DFT results

* hydrogen substituting for oxygen (H_O) in amorphous InGaZnO4 generated with a cooling rate of 3 K/ps, charge -1, with H bonded to In at 1.78 Å, Zn at 1.86 Å, and 2.67 Å from the nearest O: DFT-r2SCAN (remark: a learned potential made the glass; this method's wavenumbers just missed their lab check) highest-frequency H vibrational mode (harmonic) 1612 cm-1, H Bader charge -0.39 e